First-principles data

Compound & Space group & System & Functional & Remark & Result \\
\hline
surface reaction O$_{2}$(ad) → 2 O(ad) on Ru(10$\bar{1}$5) with coadsorbed C$_{2}$H$_{5}$ (5.9 nm⁻²) & - & in-plane cell area 1.35 nm² & harmonic transition-state theory on rev-vdW-DF2 & this method missed its lab check on clean surfaces' barriers; the layer has a lower arrangement that the search missed; the layer rearranges into a higher form than its reference, and a lower one may exist; the search may have missed a lower arrangement of the layer; any barrier to entering the layer is left out & log10(s$_{r}$) at 300 °C, with s$_{r}$ the reactive sticking coefficient without blocking by the layer 0.0 \\
β-Si$_{3}$N$_{4}$(0001) with 6.0 NH$_{2}$/nm² and 6.0 NH/nm² & - & band of the symmetric N-H stretch of hydrogen-bonded NH2 bonded to Si (one mode per cell) at the reacting site after the step N-H* + Hf(MeCp)2Me(OMe) → N-Hf(MeCp)2(OMe)* + CH4, in-plane cell area of 1.5 nm² & DFT (PBEsol) & not checked against measurements; the product may have lower forms & infrared intensity per cell for polarization perpendicular to the surface 0.3 km/mol \\
reactant complex of the gas-phase reaction Al(CH3CH(CH3)O)(CH3)2 + Si(OH)2(OSiH3)2 → Al(OSi(OH)(OSiH3)2)(CH3)2 + CH3CH(CH3)OH & - & singlet; second reactant: a molecular model of a geminal silanol; surface modeled: silica & r2SCAN-D4//ωB97X-D3(BJ) & not checked against measurements & H(298 K) − ΣH(free reactants, 298 K) -110.6 kJ/mol \\
β-Ga$_{2}$O$_{3}$ & C2/m & carbon–carbon complex (CO–CO), charge +2, on the O site with 3 Ga at 1.84 to 1.94 Å, atom: Ga with 3 O at 1.80 to 1.85 Å and 1 C at 2.01 Å, 2.0 Å from the defect & r2SCAN ΔSCF & such values missed their lab check, which had only other elements & Ga 2p binding energy shift with respect to the corresponding site in the pristine bulk 1.01 eV; ΔE$_{B}$(Ga 2p) relative to the perfect-crystal Ga site average 1.06 eV; initial-state Ga 2p binding-energy shift with respect to the corresponding site in the pristine crystal 1.24 eV; ΔE$_{B}$(Ga 2p) due to final-state effects (vs. the same site in the pristine host) -0.23 eV \\